- Al/Ir-terminated IrAl(110): Al(Me-amd)I2* -> AlI$_2$* + Me-amd*, Me-amd: N,N'-dimethylacetamidinate: RPBE//rev-vdW-DF2 E$_{TS}$ relative to the gas-phase reactant -0.33 eV
- reaction Ir(EtCp)(cod)* → Ir(cod)* + (EtCp)* on Ir(111) precovered with 0.6 (EtCp) per nm², 1.61 nm² cell, cod: 1,5-cyclooctadiene: optB88-vdW//rev-vdW-DF2 (remark: the same calculation in rev-vdW-DF2 missed its lab check on clean surfaces' barriers; a lower path, on which other bonds change too, may exist; any barrier to entering the layer is left out; the saddle is mainly another motion than the bond's breaking) E$_{TS}$ relative to the gas-phase reactant -0.32 eV
- Si$_3$H$_8$* → SiH$_3$SiH$_2$* + SiH$_3$* on Ru/Si-terminated RuSi(110) with the CsCl structure: r2SCAN+rVV10//rev-vdW-DF2 (remark: the same calculation in rev-vdW-DF2 missed its lab check; the barrier may be too low, as DFT didn't follow the whole path; it probably has a faster way to split) E$_{TS}$ relative to the gas-phase reactant -2.87 eV
- reaction Mo(CH2CHCH2)Cp(CO)2* → Mo(CH2CHCH2)(CO)2* + (Cp)* on Mo(110) precovered with 11.4 H per nm², surface cell area 1.75 nm²: optB88-vdW//rev-vdW-DF2 (remark: the same calculation in rev-vdW-DF2 missed its lab check on clean surfaces' barriers; a lower path may have been missed; only an estimate, as no saddle converged; DFT didn't follow the whole path) E$_{TS}$ relative to the gas-phase reactant 0.48 eV
- decomposition of Si$_2$H$_6$* to SiH$_3$SiH$_2$* + H* over silicon-terminated tetragonal MoSi$_2$(112) with preadsorbed molybdenum (19.4 atoms/nm²), surface cell area 1.24 nm²: rev-vdW-DF2 (remark: this method missed its lab check on clean surfaces' barriers; the surface itself rearranges; the layer rearranges into a lower form than its reference; only an estimate, as no saddle converged) E$_{TS}$ relative to the gas-phase reactant -3.25 eV
- the reaction SiClF3* → SiClF2* + F* on Si-terminated tetragonal WSi2(112): RPBE//rev-vdW-DF2 E$_{TS}$ relative to the gas-phase reactant 1.02 eV
- reaction Cu(dmap)2* → Cu(CH3N(CH3)CH2C(CH3)O)(dmap)* + H* on Al-terminated θ-CuAl2(001) precovered with 21.9 Cu per nm², 1.83 nm² cell, dmap: 1-dimethylamino-2-propoxide: optB88-vdW//rev-vdW-DF2 (remark: the same calculation in rev-vdW-DF2 missed its lab check on clean surfaces' barriers; the layer has a lower arrangement that the search missed; the barrier may be far too high, as the path may not begin at the reactant's lowest pose; the surface itself rearranges; the layer rearranges into a lower form than its reference; the layer is metastable) E$_{TS}$ relative to the gas-phase reactant -2.97 eV
- dissociation of SiH$_3$N(C(CH$_3$)(NCH$_3$))(CH$_3$)* into SiH$_2$N(C(CH$_3$)(NCH$_3$))(CH$_3$)* and H* on Co(0001): r2SCAN+rVV10//rev-vdW-DF2 (remark: the same calculation in rev-vdW-DF2 missed its lab check; it probably has a faster way to split; only an estimate, as no saddle converged; a reactant or product has no intact minimum) E$_{TS}$ relative to the gas-phase reactant -0.41 eV
- the reaction RhCp(CO)2* → RhCp(CO)* + CO* on Rh(111) precovered with 1.3 (Cp) per nm², 1.57 nm² cell: r2SCAN+rVV10//rev-vdW-DF2 (remark: the same calculation in rev-vdW-DF2 missed its lab check on clean surfaces' barriers; the slab's lower magnetic state isn't used) E$_{TS}$ relative to the gas-phase reactant -3.60 eV
- the reaction BH3* → BH2* + H* on Ru(0001) precovered with 5.9 Cl per nm², 1.02 nm² cell: r2SCAN+rVV10//rev-vdW-DF2 (remark: the same calculation in rev-vdW-DF2 missed its lab check on clean surfaces' barriers; any barrier to entering the layer is left out) E$_{TS}$ relative to the gas-phase reactant -2.17 eV
- surface reaction MoCl$_5$_ad → MoCl$_4$_ad + Cl_ad on Si-terminated Mo$_3$Si(110) in the presence of 5.2 coadsorbed I per nm², surface cell area 1.35 nm²: rev-vdW-DF2 (remark: this method missed its lab check on clean surfaces' barriers; any barrier to entering the layer is left out) E$_{TS}$ relative to the gas-phase reactant -1.30 eV
- the reaction Al(Me-amd)(CH3)2* → Al(Me-amd)(CH3)* + CH3* on Al/Co-terminated CoAl(110), Me-amd: N,N'-dimethylacetamidinate: rev-vdW-DF2 (remark: this method missed its lab check) E$_{TS}$ relative to the gas-phase reactant -1.67 eV
- SiCl$_3$I(ads) → SiCl$_2$I(ads) + Cl(ads) on Si-terminated PtSi(011) (axes b < a < c): RPBE//rev-vdW-DF2 (remark: further bonds break past the saddle) E$_{TS}$ relative to the gas-phase reactant 0.89 eV
- the reaction SiI3OC(CH3)(CHC(CH3)(O))* → acac* + SiI3* on Ni/Si-terminated NiSi(111), acac: acetylacetonate: RPBE//rev-vdW-DF2 (remark: only an estimate, as no saddle converged) E$_{TS}$ relative to the gas-phase reactant 0.51 eV
- surface decomposition of SiHCl$_3$* to SiCl$_3$* + H* on the Si termination of NbSi$_2$(10$\bar{1}$2): RPBE//rev-vdW-DF2 (remark: the saddle is mainly another motion than the bond's breaking) E$_{TS}$ relative to the gas-phase reactant 0.64 eV
- splitting of AlH(CH$_3$)$_2$* into AlH(CH$_3$)* and CH$_3$* on the aluminum-terminated (100) face of RuAl already carrying 22.3 adsorbed ruthenium atoms per square nanometer, surface cell area 1.07 nm²: r2SCAN+rVV10//rev-vdW-DF2 (remark: the same calculation in rev-vdW-DF2 missed its lab check on clean surfaces' barriers; the barrier may be far too high, as the path may not begin at the reactant's lowest pose; the program warned about an electronic state; the layer is metastable; further bonds break past the saddle) E$_{TS}$ relative to the gas-phase reactant -4.13 eV, difference in gas-referenced transition-state energy between the covered and clean surfaces (covered − clean) -2.71 eV
- SiH$_3$OC(CH$_3$)(CHC(CH$_3$)(O))* → SiH$_2$OC(CH$_3$)(CHC(CH$_3$)(O))* + H* on the Si-terminated IrSi(011) surface (b < a < c): r2SCAN+rVV10//rev-vdW-DF2 (remark: the same calculation in rev-vdW-DF2 missed its lab check; the saddle has no imaginary mode on a rigid slab; it probably has a faster way to split; the saddle is mainly another motion than the bond's breaking; the top lies below the separated reactants or products) E$_{TS}$ relative to the gas-phase reactant -2.22 eV
- the reaction CoH(PF3)4* → Co(PF3)4* + H* on Si-terminated CoSi2(111): RPBE//rev-vdW-DF2 E$_{TS}$ relative to the gas-phase reactant 1.59 eV
- surface decomposition of SiBr$_3$I* to SiBr$_3$* + I* on the Si termination of TaSi$_2$(10$\bar{1}$2): RPBE//rev-vdW-DF2 E$_{TS}$ relative to the gas-phase reactant 0.63 eV
- reaction Ti(N(CH3)2)4* → Ti(N(CH3)2)3* + N(CH3)2* on Si-terminated C54-TiSi2(111) precovered with 8.8 Cl per nm², surface cell area 1.82 nm²: r2SCAN+rVV10//rev-vdW-DF2 (remark: the same calculation in rev-vdW-DF2 missed its lab check on clean surfaces' barriers; the surface itself rearranges; the layer rearranges into a higher form than its reference, and a lower one may exist; may include a further rebuilding of the surface; any barrier to entering the layer is left out; only an estimate, as no saddle converged) E$_{TS}$ relative to the gas-phase reactant -0.51 eV
- cleavage of one H atom from adsorbed CH$_3$NH$_2$ to form CH$_2$NH$_2$* and H* on the Sc/Si termination of ScSi(010) (axes chosen so that c < a < b): RPBE//rev-vdW-DF2 E$_{TS}$ relative to the gas-phase reactant 0.76 eV
- Al(CH$_3$CH(CH$_2$)CH$_3$)3* → Al(CH$_3$CH(CH$_2$)CH$_3$)2* + CH$_3$CH(CH$_2$)CH$_3$* on the Al/Ni-terminated NiAl(110) surface: RPBE//rev-vdW-DF2 E$_{TS}$ relative to the gas-phase reactant 0.86 eV